First-principles data

crystal & space group & system & functional & remark & result & experimental value \\
\hline
Hg3Zn4Te7 & R3m & R3m order with 43% unlike pairs & Stillinger-Weber (force field) & - & volume 30.5 Å³/atom & - \\
SrCaMoO5 & P1 & - & PET-OMat-S (machine-learned potential) & - & volume 16.6 Å³/atom & - \\
CoNi12Ag3 & P4/mmm & - & HSE & doubtful: the cells may be in different spin or electronic states, so their differences needn't come from the stated change & density of states within about 0.4 eV of the Fermi level 0.474 states/eV per atom; spin polarisation near the Fermi level -54.86 %; largest spin moment on one atom 2.284 μB & - \\
Cs2Ag2NiPdSe4 & Pmm2 & - & r2SCAN+rVV10 & - & formation energy -0.42 eV/atom & - \\
Sc2AlInS6 & Cm & - & rev-vdW-DF2 & - & density 3.331 g/cm³; mean distance to the nearest neighbour 2.462 Å; lattice constant b 3.629 Å; lattice constant c 6.518 Å; mean distance from the S site to its first shell of neighbours 2.588 Å & - \\
YInPt2O7 & Imma & - & HSE & - & calculated smallest direct gap 3.718 eV & - \\
FeVP2O8F2 & P-1 & - & r²SCAN & - & magnetic moment 0.36 μB/atom & - \\
Hf3Zr3GeSi2 & P-62m & - & GGA-PBEsol & - & bulk modulus 138 GPa & - \\
GeH8 & I-4m2 & at 1 GPa & DD-RSH-CAM & - & calculated smallest direct gap 10.28 eV & - \\
Ba3BiO & Pm-3m & +2% biaxial strain in the (111) plane, other dimensions held & WC & - & density of states within about 0.2 eV of the Fermi level 0.502 states/eV per atom; energy relative to the unstrained cell 7.760 meV/atom; mean in-plane stress, positive in tension 1.855 GPa & - \\
ZrTe3 & P4/mmm & - & LDA (VWN) & - & calculated band gap 0.00 eV & ZrTe3 (monoclinic, P21/m): band gap 0 eV (a metal, no gap) \\
Ir2Ga5 & C2/c & -2% uniaxial strain along [010] & HSE03 & - & calculated band gap 0.00 eV & - \\